We ran r²SCAN molecular dynamics on the Si primary knock-on atom (PKA) in Si [Fd-3m] (PKA coordinated by 4 Si, 144-atom supercell, 0 K, recoil direction [1 0.31 -0.38], 56° from the direction to a bonded neighbor, impact parameter 0.2 Å with the Si atom 4.5 Å ahead, single trajectory, PKA energy 17.2 eV) (remark: from the last frame, without relaxing) and found that its residual Si vacancy count is 1, its final count of defect atoms (interstitials + shifted atoms + antisites) is 2, its number of atoms relocated to another lattice site of their own species is 1 and its final displacement of the primary knock-on atom is 4.3 Å.